Simulation summary

- Si–Si bond cleavage in Si(OH)$_{3}$-Si(SiH$_{3}$)(GeH$_{3}$)$_{2}$ (SiGe cluster model) by H2O in aqueous solution, associative pathway in pure water, 3 extra explicit H2O: ωB97M-V/C-PCM//B3LYP-D4 (remark: this method missed its lab check; in ωB97M-V/SMD it lies below a neighboring minimum, so is no barrier from that side) Gibbs energy ΔG of transition state 3 (hydrogen transfer step) with respect to infinitely separated reactants at 25 °C 49.2 kJ/mol
- aqueous cleavage of the Si-N bond of Si(OSi(OH)3)(OH)2-NHSiH3 (a cluster model of nitride with silica on it) by OH⁻ with N(CH3)4⁺, 3 extra explicit H2O, [preassociated etchant] = 1 M, associative mechanism: ωB97M-V/C-PCM//B3LYP-D4 (remark: this method missed its lab check; in ωB97M-V/SMD it lies below a neighboring minimum, so is no barrier from that side) Gibbs free energy of TS3 (Si-N bond cleavage) relative to the separated reactants at 25 °C -11.9 kJ/mol
- Si(OH)$_{2}$-O Si-O bond of the ring Si(OH)$_{2}$O(SiH$_{2}$O) (a strained SiO$_{2}$ cluster model) hydrolysed in water, associative pathway in pure water, 3 extra explicit H2O: PBE0-D3(BJ)/SMD//B3LYP-D4 (remark: this method missed its lab check; no saddle was found, so a constrained structure stands in for it) Gibbs free energy of TS3 (Si-O bond cleavage) relative to the separated reactants at 25 °C 26.3 kJ/mol
- the aqueous cleavage of the Si-O bond of Si(OSiH3)(OH)F-OSiH3 (a cluster model of SiO2) by H3PO4 with H3O⁺, 3 further explicit waters, etchant at 1 mol/L, its parts already together, associative path: PBE0-D3(BJ)/SMD//B3LYP-D4 (remark: this method missed its lab check; in ωB97M-V/SMD it lies below a neighboring minimum, so is no barrier from that side) Gibbs free energy of TS3 (Si-O bond cleavage) relative to the separated reactants at 25 °C 67.8 kJ/mol
- reaction of Si(OH)F$_{2}$-OH with HF in water that breaks the Si-O bond, 3 extra explicit H2O, [etchant] = 1 M, associative pathway: r²SCAN-D4/SMD//B3LYP-D4 (remark: this method missed its lab check; the vibrations don't confirm a saddle) Gibbs free energy of TS3 (Si-O bond cleavage) relative to the separated reactants at 25 °C 18.4 kJ/mol
- acid hydrolysis of the Si–O bond in the SiO$_{2}$ cluster model Si(OH)F$_{2}$-OSi(OH)$_{3}$ by aqueous H$_{3}$O⁺, 3 extra explicit H2O, [etchant] = 1 M, associative pathway: PBE0-D3(BJ)/SMD//B3LYP-D4 (remark: this method missed its lab check; in ωB97M-V/SMD it lies below a neighboring minimum, so is no barrier from that side; probably too high, as the hydronium must stay beside the bond) Gibbs energy ΔG of transition state 3 (hydrogen transfer step) with respect to infinitely separated reactants at 25 °C 70.1 kJ/mol
- HF attack on a SiF$_{3}$-OSiH$_{3}$ cluster representing SiO$_{2}$ with Si–O bond rupture in aqueous medium, 1 further explicit water, etchant at 1 mol/L, associative path: ωB97M-V/C-PCM//B3LYP-D4 (remark: this method missed its lab check; no saddle was found, so a constrained structure stands in for it) Gibbs free energy of TS3 (Si-O bond cleavage) relative to the separated reactants at 25 °C 40.4 kJ/mol
- wet-etch step in which water, helped by H$_{3}$PO$_{4}$, breaks the Si-O bond of Si(OH)F$_{2}$-OH in aqueous solution, 3 extra explicit H2O, [etchant] = 1 M, associative pathway: LC-ωPBE-D3(BJ)/SMD//B3LYP-D4 (remark: this method missed its lab check; in ωB97M-V/SMD it lies below a neighboring minimum, so is no barrier from that side) Gibbs energy ΔG of transition state 3 (hydrogen transfer step) with respect to infinitely separated reactants at 25 °C 20.4 kJ/mol
- H$_{3}$PO$_{4}$-assisted hydrolysis of the Si–N bond in the SiCN cluster model Si(NH$_{2}$)$_{3}$-NHSi(CH$_{3}$)$_{3}$ in aqueous solution, 3 extra explicit H2O, [etchant] = 1 M, associative pathway: PBE0-D3(BJ)/SMD//B3LYP-D4 (remark: this method missed its lab check; no saddle was found, so a constrained structure stands in for it) Gibbs free energy of TS3 (Si-N bond cleavage) relative to the separated reactants at 25 °C -34.0 kJ/mol
- reaction of the HF$_{2}$⁻ anion with GeH$_{2}$F–SiH$_{3}$ (model compound for SiGe) that cleaves the Ge–Si linkage in water, 3 extra explicit H2O, [etchant] = 1 M, associative pathway: DLPNO-CCSD(T)/CBS//B3LYP-D4 plus ωB97M-V/SMD solvation (remark: this method missed its lab check; in ωB97M-V/SMD it lies below a neighboring minimum, so is no barrier from that side) ΔG of TS3 vs. separated reactants (Ge-F bond forming, 2 H transfers, 25 °C) 160.9 kJ/mol
- aqueous-phase rupture of the Si-H bond of Si(OSiH$_{3}$)(SiH$_{3}$)$_{2}$-H (Si native oxide cluster) by OH⁻ accompanied by N(CH$_{3}$)$_{4}$⁺, 3 extra explicit H2O, [preassociated etchant] = 1 M, associative mechanism: ωB97M-V/C-PCM//B3LYP-D4 (remark: this method missed its lab check; in ωB97M-V/SMD it lies below a neighboring minimum, so is no barrier from that side) Gibbs energy ΔG of transition state 3 (hydrogen transfer step) with respect to infinitely separated reactants at 25 °C 9.0 kJ/mol
- NH$_{3}$-assisted Si(NHSiH$_{3}$)(OH)$_{2}$-NHSiH$_{3}$ + H2O reaction (aqueous Si–N cleavage, silicon nitride cluster model), 3 extra explicit H2O, [etchant] = 1 M, associative pathway: ωB97M-V/C-PCM//B3LYP-D4 (remark: this method missed its lab check; in ωB97M-V/SMD it lies below a neighboring minimum, so is no barrier from that side) Gibbs free energy of TS3 (Si-N bond cleavage) relative to the separated reactants at 25 °C 37.6 kJ/mol
- the aqueous cleavage of the B-O bond of B(OH)F-OSi(OH)3 (a cluster model of borosilicate glass) by HF with H3PO4, 3 further explicit waters, etchant at 1 mol/L, its parts already together, associative path: LC-ωPBE-D3(BJ)/SMD//B3LYP-D4 (remark: this method missed its lab check; no saddle was found, so a constrained structure stands in for it) Gibbs energy ΔG at 25 °C of the third TS referenced to the separated reactants (B–O bond rupture accompanied by 2 hydrogen transfers) 32.1 kJ/mol
- Si-Si bond-breaking attack of HF$_{2}$⁻(aq) on the Si(SiH$_{3}$)(OH)$_{2}$-SiH$_{3}$ cluster model of silicon, 2 extra explicit H2O, [etchant] = 1 M, associative pathway: r²SCAN-D4/SMD//B3LYP-D4 (remark: this method missed its lab check; in ωB97M-V/SMD it lies below a neighboring minimum, so is no barrier from that side) TS3 Gibbs energy vs. free reactants (3 H transfers, 25 °C) 18.5 kJ/mol
- the aqueous cleavage of the Si-C bond of Si(OH)3-CH2Si(OH)3 (a cluster model of SiC or SiCO) by acid hydrolysis with H3O⁺, 3 further explicit waters, etchant at 1 mol/L, dissociative path: r²SCAN-D4/SMD//B3LYP-D4 (remark: this method missed its lab check; no saddle was found, so a constrained structure stands in for it; probably too high, as the hydronium must stay beside the bond) TS3 free energy relative to the reactants at infinite separation (Si-O bond-forming step with H transfer, T = 25 °C) 137.5 kJ/mol
- the aqueous cleavage of the Si-N bond of Si(NHSiH3)2(NH2)-NHSiH3 (a cluster model of silicon nitride) by acid hydrolysis with H3O⁺, 3 further explicit waters, etchant at 1 mol/L, associative path: ωB97M-V/C-PCM//B3LYP-D4 (remark: this method missed its lab check; in ωB97M-V/SMD it lies below a neighboring minimum, so is no barrier from that side) TS3 Gibbs energy vs. free reactants (2 H transfers, 25 °C) 19.5 kJ/mol
- aqueous-phase HF2⁻ attack cleaving the Nb–N linkage of the NbO(OH)2-NHNbO(OH)2 cluster representing an oxidized niobium nitride surface, explicit solvation by 3 further H2O, 1 mol dm⁻³ etchant, mechanism in which the metal first coordinates the new ligand: ωB97M-V/C-PCM//B3LYP-D4 (remark: this method missed its lab check; the vibrations don't confirm a saddle; includes the metal's uptake of water; the metal may hold too few waters; forms with a further bridge, which can be much lower, were left out) Gibbs free energy of TS3 (Nb-N bond cleavage) relative to the separated reactants at 25 °C -131.0 kJ/mol
- silicon nitride wet-etch step in which two HF molecules cleave the Si-N bond of the model cluster Si(NH$_{2}$)F$_{2}$-NHSiH$_{3}$ in water, 3 extra explicit H2O, [preassociated etchant] = 1 M, associative mechanism: r²SCAN-D4/SMD//B3LYP-D4 (remark: this method missed its lab check; in ωB97M-V/SMD it lies below a neighboring minimum, so is no barrier from that side) TS3 Gibbs energy vs. free reactants (2 H transfers, 25 °C) -64.5 kJ/mol
- Si–H bond breaking in the silicon cluster model Si(SiH$_{3}$)$_{2}$(OH)–H by the OH⁻ anion and N(CH$_{3}$)$_{4}$⁺ cation in aqueous solution, 3 extra explicit H2O, [preassociated etchant] = 1 M, associative mechanism: r²SCAN-D4/SMD//B3LYP-D4 (remark: this method missed its lab check; in ωB97M-V/SMD it lies below a neighboring minimum, so is no barrier from that side) Gibbs energy ΔG of transition state 3 (hydrogen transfer step) with respect to infinitely separated reactants at 25 °C 2.3 kJ/mol
- HCl attack on an In(OH)$_{2}$(H$_{2}$O)-SbH$_{2}$ cluster representing InSb with In–Sb bond rupture in aqueous medium, pathway with the new ligand coordinating to the metal first, 3 additional explicit waters, preformed etchant complex at 1 mol/L: LC-ωPBE-D3(BJ)/SMD//B3LYP-D4 (remark: this method missed its lab check; the vibrations don't confirm a saddle; includes the metal's uptake of water; the metal may hold too few waters) Gibbs free energy of TS3 (In-Sb bond cleavage) relative to the separated reactants at 25 °C -1.4 kJ/mol
- the aqueous cleavage of the Si-Si bond of Si(OH)F-Si on an edge of a ten-atom cage cut from silicon and capped with H, as on a (100) face (a cluster model of silicon) by HF with H3O⁺, 3 further explicit waters, etchant at 1 mol/L, its parts already together, associative path: ωB97M-V/SMD//B3LYP-D4 (remark: this method missed its lab check; in ωB97M-V/SMD it lies below a neighboring minimum, so is no barrier from that side) TS3 Gibbs energy vs. free reactants (2 H transfers, 25 °C) 69.7 kJ/mol